Calculated properties

Task: estimate the hybrid DFT (HSE06) result for neutral antisite Zr on the Ag sublattice in tetragonal Zr4PtAg (P4/mmm) (supercell size: 24 atoms).
Answer: electronic DOS in a window of about ±0.4 eV centered on the Fermi energy 0.622 states/eV per atom

Task: estimate the hybrid DFT (HSE06) result for BaCd (Pmma).
Answer: electronic DOS in a window of about ±0.4 eV centered on the Fermi energy 0.770 states/eV per atom, VRH shear modulus G 14.46 GPa, modulus of elasticity (Hill average) 34.67 GPa, elastic modulus C11 34.23 GPa, elastic modulus C12 11.64 GPa and elastic modulus C44 17.06 GPa

Task: estimate the DFT (PBEsol) result for a neutral Ag vacancy in Sc5Co2Ag (Fmmm) (32-atom cell).
Answer: electronic DOS in a window of about ±0.4 eV centered on the Fermi energy 1.032 states/eV per atom

Task: estimate the DFT (PBEsol) result for Mg3Ge2 (P4/mbm).
Answer: electronic DOS in a window of about ±0.4 eV centered on the Fermi energy 0.298 states/eV per atom

Task: estimate the DFT (r2SCAN) result for Cu8In6Sn6Bi3Sb (Pm).
Answer: electronic DOS in a window of about ±0.4 eV centered on the Fermi energy 0.355 states/eV per atom and mixing enthalpy with respect to R3m Cu4In3Sn3Sb2 and R3m Cu4In3Sn3Bi2 -2.503 meV per atom

Q: What does DFT (PBEsol) give for V8Ga4B3C (R3m)?
A: The electronic DOS in a window of about ±0.4 eV centered on the Fermi energy is 0.498 states/eV per atom and the mixing enthalpy with respect to R3m V2GaC and R3m V2GaB is -7.716 meV per atom.

Q: What does SOGGA11 give for a Ge dopant on a B site (site 1 of 4) in rhombohedral Al3B4N6As (R3m) (25% Ge-doped)?
A: The electronic DOS in a window of about ±0.4 eV centered on the Fermi energy is 0.168 states/eV per atom.

Task: estimate the optPBE-vdW result for Ca4In3 (R-3).
Answer: electronic DOS in a window of about ±0.4 eV centered on the Fermi energy 0.553 states/eV per atom

Task: estimate the DFT (PBEsol) result for monoclinic Cu2GeSeTe2 (Cm).
Answer: electronic DOS in a window of about ±0.4 eV centered on the Fermi energy 0.314 states/eV per atom

Task: estimate the optPBE-vdW result for a neutral Sb vacancy in hexagonal SrPtSb (P-6m2) (supercell size: 24 atoms).
Answer: electronic DOS in a window of about ±0.4 eV centered on the Fermi energy 0.537 states/eV per atom

Q: What does r²SCAN+SOC give for Cd substituting for Ag (8-fold site) in La4Ag3Cu (P4/mmm) (1 in 12)?
A: The electronic DOS in a window of about ±0.4 eV centered on the Fermi energy is 0.960 states/eV per atom.

Task: estimate the DFT (r2SCAN) result for monoclinic AlB3N3As (Pm).
Answer: electronic DOS in a window of about ±0.4 eV centered on the Fermi energy 0.143 states/eV per atom

Q: What does DFT (r2SCAN) give for tetragonal MgPtIn4 (I4/mcm)?
A: The electronic DOS in a window of about ±0.4 eV centered on the Fermi energy is 0.364 states/eV per atom.

Q: What does hybrid DFT (HSE06) give for neutral antisite Nb on the Mo sublattice in rhombohedral Nb3Mo3AgAl (R3) (supercell size: 32 atoms)?
A: The electronic DOS in a window of about ±0.4 eV centered on the Fermi energy is 0.830 states/eV per atom.

Q: What does DFT (r2SCAN) give for a Si dopant on a Cu site in orthorhombic Cu2GeS3 (Imm2) (25% Si-doped)?
A: The electronic DOS in a window of about ±0.4 eV centered on the Fermi energy is 0.338 states/eV per atom.

Task: estimate the hybrid DFT (HSE06) result for neutral antisite Ti on the Mo sublattice in tetragonal Ti2MoAu (P4/mmm) (supercell size: 32 atoms).
Answer: electronic DOS in a window of about ±0.4 eV centered on the Fermi energy 0.690 states/eV per atom

Task: estimate the DFT (LDA) result for a neutral Cd-on-Zr antisite in ZrCd3 (Pm-3m) (32-atom cell).
Answer: electronic DOS in a window of about ±0.4 eV centered on the Fermi energy 0.703 states/eV per atom

Q: What does DFT (r2SCAN) give for a Cr dopant on a Co site in CsCl-type CoAl (1 out of 16) (remark: doubtful)?
A: The electronic DOS in a window of about ±0.4 eV centered on the Fermi energy is 0.319 states/eV per atom, the spin polarization near the Fermi level is 35.65 %, the net spin magnetization integrated over the cell is 5.898 μB and the largest atomic spin magnetic moment is 2.872 μB.

Q: What does DFT (r2SCAN) give for an Au dopant on a Pt site (site 2 of 3) in orthorhombic Ca2MgPt4Ge3 (C222) (1 out of 12) (remark: doubtful: the cells may differ in a second way, such as a distortion that only some of them made, so their differences needn't come from the stated change)?
A: The electronic DOS in a window of about ±0.4 eV centered on the Fermi energy is 0.472 states/eV per atom.

Q: What does DFT (PBEsol) give for Cu substituting for Mn in Zr2VMnGe2 (P-4m2) (1 in 4) (remark: doubtful)?
A: The electronic DOS in a window of about ±0.4 eV centered on the Fermi energy is 0.681 states/eV per atom, the spin polarization near the Fermi level is 1.42 %, the net spin magnetization integrated over the cell is 2.018 μB and the largest atomic spin magnetic moment is 1.728 μB.

Q: What does PBEsol+SOC give for a Sn dopant on an Al site in cubic Ir7Al (Fm-3m) (1 out of 4)?
A: The electronic DOS in a window of about ±0.4 eV centered on the Fermi energy is 0.837 states/eV per atom.

Q: What does M06-SX give for Nb3S4 (P63/m)?
A: The electronic DOS in a window of about ±0.4 eV centered on the Fermi energy is 0.233 states/eV per atom.

Q: What does r²SCAN+rVV10 give for Al substituting for V in VCo3 (Pm-3m) (1 in 8)?
A: The electronic DOS in a window of about ±0.4 eV centered on the Fermi energy is 0.853 states/eV per atom.

Task: estimate the DFT (LDA) result for hexagonal LaAu3 (P6_3/mmc).
Answer: electronic DOS in a window of about ±0.4 eV centered on the Fermi energy 0.403 states/eV per atom